Calculated properties

With DFT (r2SCAN), we obtain for Ga9Tl3O2S13 in P-6 a volume of 22.2 Å³ per atom.
Calculations on V2Pb2Sr7N6 in C2/m with hybrid DFT (HSE06) yield a calculated band gap of 0.00 eV.
With r²SCAN+rVV10, we obtain for MoHg3K4S8 in P2 a volume of 27.0 Å³ per atom.
With DFT (r2SCAN), we obtain for NiZnNa2O4 in P2/m a bulk modulus of 128 GPa.
Calculations on Ta3Sc6C6S2Br in P6_3/mmc with DFT (r2SCAN) yield a volume of 13.8 Å³ per atom.
Experimentally, PaCl5 (C2/c) has a formation enthalpy of -1145 kJ/mol (single crystal, 298 K). With r²SCAN+rVV10, we obtain for PaCl5 in C2/c a formation energy of -2.16 eV per atom.
With DFT (r2SCAN), we obtain for the (001) facet of PtW8Ta in P4/nmm (remark: on (001), next to Pt) a barrier to splitting gaseous H2O in r2SCAN of 0.17 eV, a barrier to splitting adsorbed H2O in r2SCAN of 0.74 eV, a transition-state energy for splitting H2O in r2SCAN of 0.17 eV and an energy of H2O's fragments side by side in r2SCAN of -0.61 eV.
Calculations on ScH2I in P2_1/c with QSGW with the vertex yield a band gap by QSGW with the vertex of 3.42 eV and a least direct gap by QSGW with the vertex of 3.58 eV.
Calculations on TcSi23O48 in C2 with DFT (r2SCAN) (remark: the magnetic order is undecided) yield a net magnetic moment of 0.04 μB per atom.
Calculations on HfH2TeO6 in Cm with r²SCAN+D4 yield a density of 5.87 g/cm³.
Calculations on AlW9 in P4/m with DFT (r2SCAN) yield a density of 17.69 g/cm³, a cohesive energy of 7.49 eV/atom and a states at Fermi level of 0.563 per eV per atom.
Calculations on the (100) facet of W3O12S in P1 with HSE06, as a correction to r²SCAN+rVV10 (remark: from the mean of two unlike faces; the crystal distorts in a learned potential) yield an ionisation energy by HSE06 of 10.52 eV and an electron affinity by HSE06 at the most stable face of 7.84 eV.
Calculations on MgBi2O6 in P321 with DFT (r2SCAN) yield a shear modulus of 77 GPa and a Young's modulus of 197 GPa.
Calculations on the (21-30) surface of YThCu6Be4 in P6/mmm with DFT (r2SCAN) yield a surface energy of 1.81 J/m².
With r²SCAN+U, we obtain for Mg4Ti7O16B in P1 a density of 3.71 g/cm³.
Calculations on PdGeTe3 in R-3m with r²SCAN+rVV10 yield an exfoliation energy of 29.3 meV/Å² and an exfoliation energy without the dispersion term of 10.4 meV/Å².
With DFT (r2SCAN), we obtain for K2Ti2O5 in C2/m a hole self-trapping energy of 0.75 eV and a depth of the self-trapped hole's level of 1.96 eV.
Calculations on MoTa15ThBa7O48 in P3 with DFT (r2SCAN) yield a bulk modulus of 84 GPa.
With DFT (r2SCAN), we obtain for the (0001) facet of Ta2TiHf4C6O2 in P-3m1 a work function of 5.14 eV.
With r²SCAN+U, we obtain for NbNiSr2O6 in I4/m (remark: the magnetic order is undecided) a net magnetic moment of 0.10 μB per atom.
With DFT (r2SCAN), we obtain for Ni2Fe3Mn3Zr4 in R-3m a volume of 15.3 Å³ per atom.
Calculations on ZnNi2Co2 in I4/mmm (pair: Co Ni) with PET-OMATPES scaled to r²SCAN, in a cluster expansion on structures that the potential relaxed and DFT didn't (remark: or higher) yield a temperature of full disorder by a learned potential's cluster expansion, scaled to DFT of 4000 K.
With RPBE, we obtain for the (210) facet of FeMoP in Pnma an adsorption energy of N by RPBE of -0.69 eV.
With r²SCANh, we obtain for Sn15PbBe8Mg8P32 in I-4 a net magnetic moment of 0.00 μB per atom.
With r²SCAN+rVV10, we obtain for the (101) facet of SnCd11Hg6Se6S12 in P1 a surface energy of 0.38 J/m².
Calculations on AlScO3 perovskite with G0W0 with the Bethe-Salpeter equation (from r²SCAN) (remark: estimated for the indirect exciton, with the direct one at 6.95 eV) yield a calculated optical gap by G0W0 and the Bethe-Salpeter equation of 6.79 eV.
With DFT (r2SCAN), we obtain for the (201) facet of Nb4TaCu15S20 in P-42m (remark: perhaps lowered by a distortion) a surface energy of 0.67 J/m².
With r²SCAN+rVV10, we obtain for Mo6AgTe6 in C2/m a calculated band gap of 0.00 eV.
With DFT (r2SCAN), we obtain for Bi2Pb4NaKSe4S4 in P2/m a volume of 28.1 Å³ per atom.
Calculations on Ga12Cd11Ag12GdAsTe35 in Cm with r²SCAN+rVV10 (remark: the magnetic order is undecided) yield a net magnetic moment of 0.10 μB per atom.
Calculations on In4IrCa in Pmma with DFT (r2SCAN) yield a volume of 23.2 Å³ per atom.
With r²SCAN+rVV10, we obtain for the (101) facet of La3PbSb4S12 in P1 a surface energy of 0.50 J/m².